DFT results

## H_i in amorphous InGaZnO4 generated with a cooling rate of 3 K/ps, mean for O sites in In3Zn1 coordination
r2SCAN meta-GGA results
remark: a learned potential made the glass; not checked against measurements
site energy relative to the O-site mean in charge state +1: 0.04 eV

## interstitial H in amorphous In-Ga oxide (In:Ga = 1:2), mean over O sites bonded to 3 In + 1 Ga
r2SCAN meta-GGA results
remark: a learned potential made the glass; not checked against measurements
site energy relative to the O-site mean in charge state +1: 0.15 eV

## amorphous gallium zinc oxide (Ga:Zn = 1:5 in atomic ratio) with interstitial hydrogen, mean for O sites in Ga2Zn2 coordination
r2SCAN meta-GGA results
remark: a learned potential made the glass; not checked against measurements
site energy relative to the O-site mean in charge state +1: 0.36 eV

## an O vacancy in amorphous In-Ga-Zn oxide (In:Ga:Zn = 1:1:2), mean over O sites bonded to 1 In + 2 Ga
r2SCAN meta-GGA results
remark: a learned potential made the glass; not checked against measurements
site energy relative to the O-site mean in charge state +2: 0.31 eV

## oxygen vacancy in amorphous In–Zn–O (In:Zn = 1:2), avg. over O positions bonded to 4 Zn
r2SCAN meta-GGA results
remark: a learned potential made the glass; not checked against measurements
site energy relative to the O-site mean in charge state +2: 0.20 eV

## an O vacancy in amorphous In-Ga-Zn oxide (In:Ga:Zn = 1:1:4), mean over O sites bonded to 2 In + 1 Zn
r2SCAN meta-GGA results
remark: a learned potential made the glass; not checked against measurements
site energy relative to the O-site mean in charge state +2: 0.05 eV

## interstitial H in amorphous In-Ga-Zn-O with an In:Ga:Zn atomic ratio of 1:3:2, O-site average, local bonding environment 1 In/1 Ga/1 Zn
r2SCAN meta-GGA results
remark: a learned potential made the glass; not checked against measurements
site energy relative to the O-site mean in charge state +1: -0.23 eV

## O-vacancy defect in a-In-Ga-Zn-O of metal composition In:Ga:Zn = 2:3:1 (atomic), mean for O sites in In2Zn2 coordination
r2SCAN meta-GGA results
remark: a learned potential made the glass; not checked against measurements
site energy relative to the O-site mean in charge state +2: -0.23 eV

## an O vacancy in amorphous In-Ga-Zn oxide (In:Ga:Zn = 10:1:1), mean over O sites bonded to 2 In + 1 Zn
r2SCAN meta-GGA results
remark: a learned potential made the glass; not checked against measurements
site energy relative to the O-site mean in charge state +2: 0.04 eV

## oxygen vacancy in amorphous In–Ga–O (In:Ga = 2:1), mean for O sites in In3Ga1 coordination
r2SCAN meta-GGA results
remark: a learned potential made the glass; not checked against measurements
site energy relative to the O-site mean in charge state +2: 0.02 eV

## O-vacancy defect in a-In-Ga-Zn-O of metal composition In:Ga:Zn = 2:1:2 (atomic), mean for O sites in In2Ga2 coordination
r2SCAN meta-GGA results
remark: a learned potential made the glass; not checked against measurements
site energy relative to the O-site mean in charge state +2: -0.32 eV

## interstitial H in amorphous In-Ga-Zn-O with an In:Ga:Zn atomic ratio of 2:1:1, mean for O sites in In3Ga1 coordination
r2SCAN meta-GGA results
remark: a learned potential made the glass; not checked against measurements
site energy relative to the O-site mean in charge state +1: 0.18 eV